{"formula": "rhombohedral Mg2In3GaO8", "sg": "R-3m", "xc": "GGA-PBEsol", "atomic volume [Å3/atom]": 12.2}
{"formula": "tetragonal NaLiSrSiO4", "sg": "I-4", "case": "(001) plane strained biaxially by -2%", "xc": "AM05", "atomic volume [Å3/atom]": 11.9}